{"compound": "Cd3Zn7Al4Se15", "space_group": "P1", "method": "DD-r²SCANH with spin-orbit coupling", "theoretical energy gap [eV]": 3.10}
{"compound": "Sc2AlN3", "space_group": "C2/m", "method": "DFT-HSE06", "theoretical energy gap [eV]": 2.09}
{"compound": "SrBiAlTiO6", "space_group": "R3", "method": "DFT-HSE06", "theoretical energy gap [eV]": 4.50}
{"compound": "BaLa2UO7", "space_group": "Cmcm", "method": "PBE0", "theoretical energy gap [eV]": 3.96}